Computed values

crystal & space group & functional & remark & ΔH$_{f}$ [eV per atom] & experimental value \\
\hline
BiYNa$_{2}$Te$_{4}$ & P2/m & r2SCAN meta-GGA & - & -1.12 & - \\
Cu$_{2}$Sr & Fd$\bar{3}$m & HSE06 hybrid DFT & doubtful: it includes the strain energy of another functional's geometry & 0.10 & - \\
K2CaZn2Te4 & C2/m & r2SCAN meta-GGA & - & -1.12 & - \\
Ga$_{3}$Al$_{3}$Ni$_{2}$Ru$_{4}$ & I4/mmm & optB86b-vdW & doubtful: it includes the strain energy of another functional's geometry & -0.49 & - \\
ordered Zr$_{2}$Si$_{0.75}$Ge$_{0.25}$ & P422 & DFT (PBEsol) & - & -0.84 & - \\
Ti2Pd2GeSi & R3m & DFT-LDA & - & -0.71 & - \\
HfBaN$_{2}$O$_{8}$ & C2/m & r2SCAN+D3(BJ) & doubtful: it includes the strain energy of another functional's geometry & -1.44 & - \\
Ta$_{2}$Si & P6$_{3}$/mmc & rSCAN & doubtful: it includes the strain energy of another functional's geometry & -0.22 & Ta2Si (I4/mcm): formation enthalpy = -127 kJ/mol (298 K) \\
AlTi$_{2}$ & P$\bar{6}$2m & RPA@r2SCAN & - & -0.26 & - \\
Ru$_{3}$WN$_{4}$ & Pmm2 & HSE06 hybrid DFT & doubtful: it includes the strain energy of another functional's geometry & 0.40 & - \\
Al$_{3}$Pd$_{4}$ & Immm & r2SCAN+D3(BJ) & - & -0.75 & - \\
Sr2Mg2HfScPt4 & C222 & HSE06 hybrid DFT & - & -0.94 & - \\
CsC$_{2}$O$_{2}$ & C2/m & DFT-LDA & doubtful: it includes the strain energy of another functional's geometry & -1.19 & - \\
Al$_{3}$Cu$_{2}$PtRu$_{2}$ & Cmm2 & DFT (PBEsol) & - & -0.33 & - \\
BaSrLaCa3 & I4/mmm & r2SCAN meta-GGA & - & 0.08 & - \\
Bi$_{2}$Sb$_{2}$S$_{2}$TeSe$_{3}$ & Cm & DFT-LDA & doubtful: it includes the strain energy of another functional's geometry & -0.30 & - \\
Pb2SeTe & C2/m & HSE06 hybrid DFT & - & -0.52 & - \\
ordered PbS$_{0.25}$Se$_{0.75}$ & R$\bar{3}$m & r2SCAN meta-GGA & - & -0.68 & - \\
Fr$_{2}$AsCl$_{5}$ & I4mm & DFT (PBEsol) & - & -1.42 & - \\
Sn$_{2}$Ni$_{3}$Au$_{2}$ & R$\bar{3}$m & r2SCAN meta-GGA & - & -0.05 & - \\
GaInMg$_{6}$Sr & P4mm & PET-OMat-S (machine-learned potential) & - & -0.16 & - \\
Na$_{2}$CaS$_{2}$ & P$\bar{3}$m1 & PET-OMat-S+D3(BJ) (machine-learned potential) & - & -1.60 & - \\
Zr3AgZn2 & P4/mmm & DFT (PBEsol) & - & -0.21 & - \\
K$_{2}$CsAsO$_{4}$ & I$\bar{4}$2m & DFT-LDA & - & -1.85 & - \\